When Bi4GeSe7 (No. 164) is calculated with HSE, the calculated bandgap energy is 0.86 eV. We ran HSE on TbInGe2O7 (No. 15) (remark: 4f levels left out) and found that its calculated bandgap energy is 4.69 eV.